First-principles data

Crystal, Space group, System, Theory, Remark, Result
sinoite (Si2N2O), -, "hydrogen–oxygen complex (H_i–O_N), charge +1, spin 1/2, about C1 symmetry, nucleus: O with 2 Si at 1.60 to 1.65 Å, 2.34 Å from the atom with the most spin", HSE06, this charge is never the stable one, spin-up minus spin-down p occupation in the atom's PAW sphere 0.022 electrons
"Sr-doped, O-deficient tetragonal Hf0.5Zr0.5O2 (P42/nmc) with Sr on 3.12% of cation sites and compensating vacancies on 1.56% of O sites", -, "polar-phase (111) in-plane lattice, ε∥ = -2%, this phase in its lowest-energy epitaxial orientation, single quasirandom Zr16Hf15SrO63 supercell", r2SCAN+rVV10, "not checked against measurements; the tetragonal cell is distorted, and is tetragonal only on average", pseudocubic short-axis length 5.094 angstrom; middle pseudocubic lattice parameter 5.104 angstrom; pseudocubic long-axis length 5.136 angstrom
AlAs, F-43m, "intrinsic stacking fault on (111), under 2% tensile biaxial strain in the plane, repeated every 46 Å", TASK on r2SCAN geometries, not checked against measurements, "calculated reference band gap, defect-free bulk 2.339 eV"
"clean Si(001)-(2×1) with a single substitutional P in the top layer, at the nearest equivalent site not directly bonded to the reaction site", -, "reaction PH3(g) → PH2* + H* (dissociative adsorption) at the two atoms of one dimer (bare Si and bare Si), periodic surface cell, 2.36 nm²", r2SCAN+rVV10, the adsorbed state is at another site, difference in zero-point energy between the transition state and the adsorbed state -0.09 eV; ZPE contribution to the adsorption energy of the precursor state before reaction 0.09 eV